Relaxed structures from a DFT study of these cases:
- an O vacancy with added F near the interface of orthorhombic Hf0.5Zr0.5O2(100) on amorphous SiO2
- an O vacancy near the interface of orthorhombic Hf0.5Zr0.5O2(100) on amorphous SiO2

They can include metastable forms and reference structures, such as a clean host or a free molecule. Learned potentials proposed many of the starting structures, and made any amorphous part.

A periodic cell (FHf25O173Si37Zr25, net moment 1 μB), relaxed in r2SCAN:
261
Lattice="11.3069 0 0 0.0483 11.343 0 0 0 25.8547" pbc="T T T"
O 9.668 8.008 0.005
O 11.168 10.293 0.023
O 6.717 1.085 0.156
O 2.858 6.024 0.168
O 4.932 7.659 0.211
O 9.292 1.904 0.285
O 0.324 6.795 0.315
O 7.25 8.852 0.255
O 4.863 4.134 0.407
O 2.43 10.935 0.361
Zr 2.413 1.861 0.948
Hf 1.073 4.983 0.935
Zr 9.094 4.139 0.958
Hf 3.548 9.319 1.046
Zr 11.279 8.628 1.179
Zr 4.628 5.862 1.3
Zr 6.82 10.709 1.27
Hf 10.456 0.636 1.433
Hf 5.9 2.795 1.36
Hf 8.218 7.417 1.412
O 8.788 10.757 1.736
O 4.243 1.608 1.772
O 10.901 3.702 1.826
O 6.574 6.23 1.879
O 1.851 8.462 1.866
O 7.675 3.342 2.434
O 2.017 3.434 2.43
O 5.308 10.098 2.396
O 0.931 1.113 2.455
O 8.876 5.634 2.6
O 4.159 7.926 2.632
O 9.906 7.949 2.561
O 6.474 1.037 2.743
O 3.205 5.606 2.681
O 11.032 10.261 2.672
O 0.688 6.136 2.925
O 5.283 4.047 3.006
O 7.476 8.7 2.97
O 3.002 10.733 3.008
O 9.775 1.636 3.109
Zr 4.585 0.519 3.618
Zr 0.257 2.874 3.622
Zr 2.41 7.366 3.596
Zr 7.03 5.148 3.671
Zr 9.265 9.732 3.709
Hf 7.935 1.839 4.022
Hf 3.428 4.083 4.022
Hf 10.312 6.316 4.017
Hf 5.635 8.599 3.967
Hf 1.252 10.91 3.973
O 3.487 2.005 4.442
O 10.32 4.264 4.515
O 5.79 6.558 4.514
O 1.208 8.814 4.473
O 8.088 11.123 4.523
O 0.499 1.302 5.026
O 5.079 10.354 5.029
O 7.287 3.584 5.067
O 2.716 5.818 5.123
O 9.559 8.125 5.06
O 1.67 3.568 5.235
O 8.448 5.859 5.247
O 3.853 8.148 5.204
O 6.177 1.318 5.334
O 10.711 10.408 5.264
O 4.676 4.265 5.72
O 0.182 6.549 5.72
O 6.951 8.809 5.682
O 2.501 11.122 5.681
O 9.155 2.036 5.761
Zr 2.301 1.819 6.296
Zr 9.101 4.097 6.308
Zr 4.384 6.392 6.266
Zr 0.09 8.67 6.269
Zr 6.85 10.911 6.291
Hf 10.353 0.641 6.613
Hf 8.2 7.489 6.571
Hf 3.656 9.729 6.617
Hf 5.848 2.897 6.671
Hf 1.356 5.144 6.686
F 6.399 6.231 7.092
O 4.144 1.758 7.187
O 10.927 4.004 7.182
O 1.901 8.75 7.153
O 8.669 10.82 7.166
O 0.817 1.116 7.586
O 9.923 7.958 7.64
O 7.636 3.454 7.735
O 5.418 10.251 7.675
O 3.2 5.5 7.78
O 4.328 7.975 7.809
O 10.995 10.241 7.84
O 8.698 5.745 7.859
O 6.546 1.173 7.981
O 1.965 3.36 7.955
O 0.749 6.264 8.341
O 7.517 8.536 8.307
O 9.762 1.747 8.422
O 3.088 10.873 8.376
O 5.282 3.935 8.457
Zr 2.508 7.39 8.79
Zr 9.207 9.741 8.907
Zr 4.766 0.662 8.979
Zr 0.178 2.865 8.969
Zr 6.959 5.163 9.021
Hf 1.23 10.782 9.126
Hf 10.204 6.417 9.188
Hf 5.701 8.721 9.291
Hf 7.947 1.925 9.365
Hf 3.422 4.04 9.367
O 5.721 6.603 9.637
O 1.21 8.75 9.643
O 10.294 4.353 9.814
O 3.545 1.97 10.012
O 8.283 11.285 9.965
O 0.641 1.185 10.108
O 9.615 8.146 10.228
O 2.733 5.827 10.291
O 5.17 10.482 10.271
O 8.43 5.971 10.44
O 10.714 10.37 10.376
O 7.327 3.702 10.453
O 3.952 8.217 10.534
O 1.599 3.541 10.64
O 6.208 1.471 10.656
O 7.057 8.966 10.921
O 11.306 6.533 11.027
O 4.697 4.312 11.057
O 2.267 10.818 11.124
O 9.196 2.209 11.156
Zr 4.456 6.421 11.45
Zr 0.173 8.655 11.443
Zr 2.191 1.533 11.518
Zr 9.084 4.283 11.536
Hf 10.036 0.412 11.684
Zr 6.762 10.97 11.699
Hf 8.259 7.576 11.845
Hf 1.267 5.283 11.863
Hf 5.914 3.052 12.148
O 6.402 6.41 12.144
O 1.873 8.204 12.278
Hf 3.384 9.506 12.302
O 10.894 4.003 12.534
O 0.294 1.489 12.629
O 8.497 11.115 12.596
O 3.048 5.804 12.866
O 9.911 8.202 12.885
O 3.492 0.989 12.973
O 8.797 5.828 13.022
O 11.018 10.34 12.96
O 5.19 10.389 13.106
O 6.105 1.271 13.169
O 4.629 7.768 13.185
O 1.918 3.288 13.284
O 7.465 3.826 13.254
Si 0.309 2.88 13.43
O 7.304 8.322 13.527
O 4.55 3.426 13.607
Si 6.122 7.269 13.564
Si 4.807 0.501 13.802
O 0.825 5.872 13.786
Si 10.365 9.29 14.025
Si 7.821 5.176 14.167
O 2.719 9.868 14.164
Si 2.302 6.13 14.345
Si 3.174 3.515 14.409
O 6.495 6.053 14.615
O 0.33 8.712 14.825
O 11.059 2.697 14.886
O 9.231 9.611 15.135
O 2.897 4.888 15.207
O 2.569 7.452 15.209
Si 1.9 8.935 15.18
O 4.763 0.661 15.429
O 2.863 2.345 15.491
O 8.689 4.991 15.512
O 0.377 0.291 15.975
Si 11.079 1.765 16.206
Si 4.104 1.823 16.384
O 5.059 3.145 16.548
O 9.53 7.358 16.46
O 9.524 1.57 16.603
Si 9.234 8.951 16.632
Si 9.419 5.771 16.743
O 1.814 9.557 16.696
O 10.813 5.005 17.057
Si 0.573 10.494 17.146
O 0.557 2.625 17.329
O 7.504 3.07 17.32
O 7.808 9.159 17.431
O 10.477 9.683 17.397
Si 6.045 3.575 17.758
O 3.675 1.392 17.892
Si 8.703 2.161 17.86
Si 11.09 3.804 18.128
O 8.648 5.571 18.134
O 6.104 5.152 18.155
O 0.885 11.328 18.501
O 8.074 0.93 18.682
O 9.739 3.086 18.71
Si 7.09 8.92 18.898
Si 7.341 5.809 19.015
O 5.571 2.739 19.058
O 5.475 9.072 19.187
O 0.665 4.328 19.347
O 7.313 7.383 19.296
Si 4.257 1.846 19.356
O 1.275 6.906 19.693
O 7.811 9.951 19.916
Si 8.454 0.062 19.986
Si 0.327 10.956 19.973
O 0.556 9.379 20.085
O 10.081 11.264 20.089
O 4.711 0.531 20.152
O 3.297 2.664 20.394
O 7.476 5.068 20.438
Si 1.157 5.44 20.377
O 3.09 8.731 20.41
Si 1.554 8.239 20.578
Si 4.698 8.795 20.608
O 2.624 5.104 20.93
O 1.008 0.453 21.126
O 5.078 4.377 21.192
O 7.982 0.881 21.272
O 5.2 7.44 21.347
Si 3.57 3.915 21.427
Si 4.69 0.158 21.732
Si 6.577 4.619 21.701
O 0.173 5.531 21.667
O 5.07 9.931 21.709
O 1.082 7.942 22.105
O 7.207 3.253 22.266
O 3.265 0.417 22.387
Si 7.237 1.659 22.437
Si 1.693 0.666 22.557
O 5.748 1.048 22.567
O 6.49 5.764 22.847
Si 0.448 6.628 22.836
Si 5.461 7.019 22.894
O 3.388 3.681 23.027
O 1.4 2.15 23.139
O 4.077 6.685 23.647
O 10.393 6.789 23.684
O 6.173 8.219 23.745
O 1.208 10.942 23.666
O 8.094 1.408 23.792
O 1.604 6.205 23.868
Si 2.509 2.866 24.125
Si 2.817 6.952 24.665
O 3.305 1.749 24.961
O 2.647 8.485 25.151
Si 5.874 8.685 25.246
Si 7.916 1.923 25.287
Si 10.174 6.461 25.273
Si 1.122 11.122 25.254
O 1.862 3.603 25.474
O 10.665 4.811 25.52
O 7.423 3.425 25.642
O 5.199 10.114 25.619
O 0.58 1.249 25.779
O 8.625 5.919 25.828

A periodic cell (FHf25O173Si37Zr25, charge -1), relaxed in r2SCAN:
261
Lattice="11.3069 0 0 0.0483 11.343 0 0 0 25.8547" pbc="T T T"
O 9.677 8.002 0.007
O 11.181 10.28 0.025
O 2.871 6.018 0.142
O 6.737 1.073 0.16
O 4.939 7.657 0.202
O 7.259 8.854 0.246
O 9.31 1.894 0.276
O 0.341 6.798 0.305
O 4.888 4.132 0.384
O 2.441 10.935 0.355
Zr 2.413 1.857 0.952
Zr 9.102 4.136 0.963
Hf 1.092 4.991 0.957
Hf 3.561 9.334 1.066
Zr 11.285 8.62 1.187
Zr 4.638 5.856 1.286
Zr 6.839 10.703 1.292
Hf 10.465 0.63 1.443
Hf 5.908 2.79 1.355
Hf 8.218 7.421 1.414
O 8.808 10.753 1.738
O 4.249 1.608 1.759
O 10.911 3.704 1.821
O 6.574 6.243 1.876
O 1.86 8.459 1.866
O 7.676 3.337 2.424
O 2.021 3.425 2.418
O 5.306 10.09 2.39
O 0.945 1.102 2.453
O 3.179 5.594 2.628
O 8.863 5.633 2.591
O 4.173 7.915 2.631
O 9.904 7.948 2.563
O 6.474 1.029 2.748
O 11.053 10.247 2.682
O 0.68 6.142 2.918
O 5.284 4.069 2.978
O 7.481 8.719 2.962
O 3.006 10.716 2.984
O 9.785 1.636 3.099
Zr 4.574 0.516 3.624
Zr 0.264 2.877 3.63
Zr 2.431 7.359 3.585
Zr 7.019 5.159 3.681
Zr 9.296 9.723 3.74
Hf 7.945 1.844 4.025
Hf 3.439 4.087 4.006
Hf 10.291 6.308 4.008
Hf 5.647 8.605 3.977
Hf 1.262 10.907 3.993
O 3.511 2.032 4.42
O 10.296 4.248 4.486
O 5.775 6.57 4.507
O 1.253 8.784 4.518
O 8.122 11.129 4.525
O 0.511 1.299 5.003
O 5.115 10.37 5.017
O 7.293 3.588 5.051
O 2.74 5.803 5.066
O 9.569 8.124 5.072
O 1.676 3.584 5.218
O 8.436 5.865 5.245
O 3.85 8.199 5.214
O 6.199 1.331 5.331
O 10.767 10.377 5.275
O 2.582 11.174 5.627
O 4.69 4.287 5.705
O 0.105 6.489 5.716
O 6.963 8.808 5.678
O 9.163 2.032 5.758
Zr 2.311 1.849 6.295
Zr 9.123 4.095 6.31
Zr 4.33 6.428 6.273
Zr 0.175 8.559 6.296
Zr 6.866 10.926 6.289
Hf 10.359 0.61 6.604
Hf 8.21 7.492 6.584
Hf 3.685 9.793 6.642
Hf 5.859 2.922 6.659
Hf 1.394 5.205 6.69
F 6.365 6.252 7.092
O 4.173 1.789 7.164
O 10.928 4.001 7.174
O 8.662 10.814 7.17
O 1.859 9.13 7.349
O 0.825 1.101 7.526
O 7.648 3.47 7.728
O 9.938 7.944 7.661
O 5.444 10.261 7.669
O 3.258 5.471 7.812
O 4.27 8.008 7.808
O 1.987 3.357 7.947
O 8.677 5.756 7.866
O 10.941 10.251 7.862
O 6.584 1.185 7.972
O 7.516 8.531 8.318
O 9.776 1.744 8.415
O 0.705 6.174 8.408
O 3.154 11.002 8.394
O 5.299 3.912 8.474
Zr 2.43 7.362 8.68
Zr 0.194 2.86 8.94
Zr 9.217 9.741 8.918
Zr 4.803 0.724 8.978
Zr 6.936 5.175 9.021
Hf 1.276 10.672 9.057
Hf 10.172 6.41 9.213
Hf 5.697 8.735 9.302
Hf 7.974 1.946 9.356
Hf 3.423 4.065 9.389
O 5.701 6.623 9.637
O 1.175 8.671 9.677
O 10.264 4.332 9.81
O 0.72 1.157 10.018
O 8.327 11.301 9.995
O 3.6 2.009 10.062
O 5.228 10.529 10.238
O 2.727 5.868 10.296
O 9.598 8.154 10.256
O 7.332 3.712 10.449
O 10.746 10.361 10.385
O 8.408 5.978 10.452
O 1.593 3.551 10.621
O 4.018 8.29 10.627
O 6.243 1.492 10.653
O 7.052 8.973 10.937
O 4.712 4.351 11.059
O 11.259 6.518 11.069
O 2.269 10.77 11.103
O 9.195 2.208 11.164
Zr 2.184 1.489 11.464
Zr 9.087 4.283 11.53
Zr 4.436 6.464 11.463
Zr 0.163 8.649 11.467
Hf 10.001 0.391 11.665
Zr 6.757 10.98 11.696
Hf 1.262 5.284 11.852
Hf 8.244 7.58 11.862
Hf 5.909 3.062 12.121
O 6.387 6.426 12.159
O 1.862 8.2 12.319
Hf 3.364 9.514 12.343
O 10.892 3.995 12.527
O 0.288 1.478 12.567
O 8.486 11.105 12.619
O 3.036 5.798 12.871
O 9.894 8.204 12.912
O 3.448 0.913 12.974
O 8.789 5.822 13.03
O 11.005 10.348 12.976
O 6.072 1.27 13.146
O 5.198 10.372 13.11
O 1.914 3.266 13.267
O 7.451 3.816 13.257
O 4.61 7.748 13.258
Si 0.31 2.853 13.391
O 4.532 3.393 13.589
Si 6.111 7.26 13.592
O 7.298 8.308 13.562
Si 4.79 0.487 13.789
O 0.812 5.853 13.789
Si 10.349 9.301 14.037
Si 7.813 5.163 14.165
O 2.715 9.85 14.228
Si 2.287 6.116 14.347
Si 3.16 3.499 14.39
O 6.49 6.032 14.63
O 11.06 2.652 14.848
O 0.304 8.723 14.857
O 9.213 9.627 15.149
O 2.889 4.868 15.2
O 2.525 7.422 15.248
Si 1.878 8.914 15.218
O 4.763 0.657 15.421
O 2.856 2.334 15.486
O 8.685 4.976 15.514
O 0.368 0.272 15.981
Si 11.078 1.752 16.184
Si 4.1 1.816 16.37
O 5.058 3.138 16.543
O 9.506 7.357 16.462
O 9.522 1.571 16.587
Si 9.211 8.951 16.633
Si 9.409 5.769 16.735
O 1.782 9.53 16.743
O 10.81 5.013 17.053
Si 0.545 10.484 17.161
O 0.553 2.628 17.299
O 7.502 3.06 17.323
O 7.782 9.155 17.429
O 10.443 9.682 17.419
Si 6.042 3.568 17.751
O 3.676 1.389 17.886
Si 8.709 2.153 17.85
Si 11.091 3.802 18.11
O 6.102 5.146 18.148
O 8.646 5.567 18.134
O 0.79 0.005 18.506
O 8.095 0.916 18.674
O 9.745 3.079 18.699
Si 7.072 8.915 18.894
Si 7.336 5.803 19.011
O 5.569 2.739 19.056
O 5.459 9.068 19.182
Si 4.255 1.845 19.349
O 0.665 4.322 19.335
O 7.299 7.377 19.291
O 1.266 6.902 19.683
O 7.79 9.946 19.915
Si 8.441 0.054 19.99
Si 0.31 10.957 19.982
O 4.712 0.534 20.15
O 0.564 9.381 20.064
O 10.062 11.238 20.138
O 3.295 2.665 20.387
O 7.469 5.062 20.434
Si 1.151 5.435 20.368
O 3.084 8.717 20.415
Si 1.545 8.234 20.569
Si 4.691 8.793 20.609
O 2.622 5.103 20.915
O 0.996 0.454 21.131
O 5.073 4.381 21.193
O 7.948 0.887 21.258
O 5.21 7.444 21.343
Si 3.564 3.915 21.425
Si 4.682 0.161 21.731
Si 6.573 4.621 21.701
O 0.172 5.526 21.66
O 5.06 9.934 21.705
O 1.054 7.947 22.09
O 7.197 3.254 22.269
O 3.254 0.419 22.374
Si 7.224 1.659 22.442
Si 1.684 0.669 22.562
O 5.735 1.05 22.573
O 6.495 5.771 22.842
Si 0.443 6.626 22.831
Si 5.466 7.028 22.894
O 3.376 3.682 23.021
O 1.392 2.154 23.136
O 4.08 6.692 23.633
O 10.391 6.781 23.683
O 6.176 8.229 23.741
O 1.207 10.94 23.666
O 8.093 1.401 23.785
O 1.614 6.217 23.846
Si 2.503 2.868 24.129
Si 2.822 6.963 24.658
O 3.302 1.745 24.949
O 2.655 8.492 25.146
Si 5.878 8.692 25.248
Si 7.931 1.912 25.288
Si 10.183 6.456 25.279
Si 1.129 11.115 25.258
O 1.864 3.604 25.476
O 10.676 4.814 25.524
O 7.438 3.416 25.631
O 5.203 10.118 25.622
O 0.585 1.242 25.776
O 8.63 5.916 25.828

A periodic cell (FHf25O173Si37Zr25, charge +1), relaxed in r2SCAN:
261
Lattice="11.3069 0 0 0.0483 11.343 0 0 0 25.8547" pbc="T T T"
O 11.165 10.304 0.021
O 6.715 1.089 0.155
O 2.853 6.031 0.17
O 4.932 7.665 0.206
O 9.289 1.906 0.285
O 0.312 6.793 0.318
O 7.248 8.855 0.253
O 4.857 4.13 0.413
O 2.429 10.937 0.361
Zr 2.419 1.864 0.939
Zr 9.095 4.138 0.941
Hf 1.067 4.979 0.908
Hf 3.545 9.312 1.017
Zr 11.274 8.634 1.165
Zr 4.63 5.865 1.284
Zr 6.822 10.713 1.259
Hf 10.458 0.64 1.426
Hf 5.904 2.793 1.358
Hf 8.22 7.42 1.401
O 8.79 10.757 1.737
O 4.244 1.609 1.778
O 10.901 3.707 1.822
O 6.574 6.229 1.877
O 1.847 8.469 1.861
O 7.68 3.347 2.434
O 2.021 3.442 2.431
O 5.317 10.111 2.401
O 0.929 1.12 2.46
O 8.88 5.634 2.59
O 4.161 7.942 2.626
O 9.907 7.952 2.555
O 6.482 1.044 2.741
O 3.226 5.614 2.688
O 11.038 10.262 2.671
O 0.697 6.141 2.932
O 5.285 4.033 3.018
O 7.481 8.695 2.971
O 3.004 10.747 3.032
O 9.777 1.636 3.112
Zr 4.592 0.527 3.613
Zr 0.255 2.879 3.611
Zr 2.407 7.371 3.571
Zr 7.041 5.136 3.651
Zr 9.27 9.738 3.7
Hf 5.644 8.613 3.947
Hf 7.939 1.837 4.018
Hf 3.421 4.087 4.012
Hf 10.309 6.317 4
Hf 1.25 10.917 3.973
O 3.486 2.006 4.458
O 10.315 4.264 4.516
O 5.797 6.552 4.51
O 1.222 8.815 4.482
O 8.083 11.121 4.524
O 0.502 1.313 5.037
O 5.068 10.351 5.033
O 7.283 3.582 5.071
O 2.725 5.851 5.131
O 9.573 8.129 5.056
O 1.67 3.584 5.235
O 8.444 5.864 5.238
O 3.888 8.126 5.209
O 6.173 1.315 5.337
O 10.712 10.413 5.263
O 4.676 4.292 5.72
O 0.162 6.542 5.723
O 6.951 8.809 5.678
O 2.464 11.1 5.72
O 9.155 2.039 5.767
Zr 4.437 6.391 6.213
Zr 2.3 1.826 6.292
Zr 9.091 4.101 6.3
Zr 0.101 8.666 6.262
Zr 6.854 10.909 6.288
Hf 10.366 0.652 6.612
Hf 8.214 7.497 6.558
Hf 3.655 9.713 6.611
Hf 5.845 2.894 6.667
Hf 1.327 5.15 6.673
F 6.403 6.23 7.073
O 1.947 8.562 7.119
O 4.132 1.762 7.196
O 10.921 4.01 7.185
O 8.683 10.831 7.164
O 0.824 1.15 7.611
O 9.925 7.974 7.637
O 7.616 3.462 7.736
O 3.124 5.671 7.691
O 5.41 10.251 7.67
O 4.312 7.968 7.806
O 11.043 10.239 7.827
O 1.977 3.412 7.945
O 8.697 5.755 7.854
O 6.529 1.181 7.983
O 7.521 8.549 8.296
O 9.762 1.758 8.429
O 5.242 3.996 8.418
O 0.747 6.282 8.358
O 3.066 10.823 8.375
Zr 2.516 7.454 8.882
Zr 9.22 9.754 8.895
Zr 4.753 0.654 8.984
Zr 0.175 2.896 8.974
Zr 6.965 5.173 9.02
Hf 10.203 6.428 9.188
Hf 1.219 10.848 9.154
Hf 5.716 8.725 9.28
Hf 7.942 1.922 9.366
Hf 3.42 4.051 9.354
O 5.721 6.615 9.629
O 1.211 8.787 9.638
O 10.286 4.365 9.821
O 3.526 1.988 9.988
O 8.265 11.282 9.95
O 0.617 1.228 10.135
O 9.61 8.162 10.226
O 2.733 5.838 10.256
O 5.152 10.472 10.272
O 7.311 3.707 10.441
O 8.422 5.979 10.439
O 10.71 10.394 10.371
O 3.908 8.21 10.498
O 6.186 1.469 10.648
O 1.601 3.564 10.639
O 7.039 8.963 10.915
O 4.682 4.317 11.045
O 11.309 6.556 11.021
O 2.263 10.857 11.124
O 9.171 2.215 11.166
Zr 4.458 6.421 11.443
Zr 2.188 1.57 11.536
Zr 9.064 4.29 11.545
Zr 0.153 8.678 11.453
Hf 10.035 0.43 11.695
Zr 6.755 10.972 11.698
Hf 8.254 7.585 11.846
Hf 1.247 5.292 11.869
O 6.392 6.416 12.14
Hf 5.905 3.056 12.152
O 1.864 8.229 12.258
Hf 3.376 9.532 12.309
O 10.885 4.012 12.534
O 0.292 1.502 12.643
O 8.491 11.113 12.584
O 3.034 5.824 12.845
O 9.905 8.211 12.885
O 3.503 1.011 12.964
O 8.785 5.84 13.02
O 11.008 10.346 12.957
O 5.186 10.403 13.107
O 6.112 1.281 13.168
O 7.454 3.842 13.246
O 4.622 7.788 13.155
O 1.91 3.302 13.284
Si 0.299 2.894 13.444
O 7.293 8.337 13.514
O 4.541 3.443 13.595
Si 6.111 7.284 13.558
Si 4.812 0.517 13.807
O 0.82 5.884 13.783
Si 10.357 9.297 14.033
Si 7.809 5.19 14.171
O 2.706 9.889 14.152
Si 2.3 6.146 14.337
Si 3.171 3.526 14.412
O 6.481 6.07 14.608
O 0.33 8.716 14.812
O 11.046 2.709 14.895
O 9.224 9.617 15.137
O 2.9 4.907 15.195
O 2.577 7.473 15.187
Si 1.896 8.949 15.177
O 4.759 0.677 15.428
O 2.858 2.355 15.485
O 8.679 5.001 15.509
O 0.368 0.297 15.974
Si 11.066 1.768 16.214
Si 4.098 1.837 16.388
O 9.53 7.362 16.448
O 5.047 3.162 16.543
O 9.51 1.572 16.603
Si 9.23 8.953 16.637
Si 9.415 5.779 16.743
O 1.814 9.568 16.687
O 10.806 5.006 17.051
Si 0.572 10.501 17.147
O 0.547 2.626 17.333
O 7.492 3.082 17.309
O 7.807 9.157 17.434
O 10.479 9.683 17.393
Si 6.037 3.59 17.756
O 3.667 1.4 17.89
Si 8.687 2.17 17.857
Si 11.079 3.808 18.128
O 8.642 5.585 18.131
O 6.1 5.165 18.153
O 0.892 11.326 18.502
O 8.051 0.943 18.679
O 9.725 3.094 18.705
Si 7.085 8.924 18.901
Si 7.337 5.818 19.018
O 5.562 2.751 19.052
O 5.468 9.074 19.18
O 0.658 4.333 19.344
O 7.31 7.389 19.308
Si 4.253 1.853 19.355
O 1.265 6.912 19.69
O 7.802 9.961 19.914
Si 8.445 0.072 19.977
Si 0.318 10.96 19.97
O 4.713 0.539 20.148
O 0.54 9.382 20.095
O 10.073 11.279 20.06
O 3.29 2.668 20.393
O 7.474 5.065 20.434
Si 1.151 5.445 20.372
O 3.08 8.741 20.399
Si 1.547 8.245 20.574
Si 4.688 8.8 20.6
O 2.619 5.111 20.927
O 0.993 0.459 21.126
O 5.075 4.382 21.189
O 7.985 0.888 21.269
O 5.183 7.441 21.341
Si 3.566 3.922 21.42
Si 4.689 0.16 21.726
Si 6.575 4.62 21.697
O 0.169 5.532 21.664
O 5.063 9.932 21.703
O 1.092 7.941 22.107
O 7.2 3.257 22.272
O 3.261 0.42 22.381
Si 7.233 1.661 22.431
Si 1.69 0.667 22.549
O 5.747 1.046 22.566
O 6.487 5.769 22.842
Si 0.446 6.629 22.828
Si 5.455 7.021 22.883
O 3.386 3.687 23.023
O 1.399 2.148 23.142
O 4.076 6.684 23.649
O 10.391 6.797 23.678
O 6.169 8.221 23.736
O 1.21 10.943 23.664
O 8.092 1.408 23.788
O 1.593 6.2 23.874
Si 2.512 2.866 24.114
Si 2.812 6.949 24.655
O 3.31 1.754 24.962
O 2.642 8.483 25.148
Si 5.876 8.689 25.234
Si 1.122 11.129 25.248
Si 7.914 1.924 25.278
Si 10.169 6.465 25.261
O 1.864 3.604 25.467
O 10.661 4.809 25.505
O 7.42 3.426 25.643
O 5.199 10.116 25.616
O 0.583 1.255 25.782
O 8.623 5.922 25.823
O 9.664 8.014 25.851
